Q: What does HSE06 give for near-interfacial V_O defect containing 2 added H atoms, a-Al2O3 on a-InGa3Zn2O8 (1.1 Å from interface 1 on the amorphous InGa3Zn2O8 side) (remark: one site in one model; a lower structure may be missing; includes a wider rearrangement of the stack; not checked against measurements)?
A: The binding energy (positive if bound) relative to 2 separate atoms of interstitial H 5.5 Å into the amorphous InGa3Zn2O8 (Fermi level at the CBM of amorphous InGa3Zn2O8) is -0.43 eV.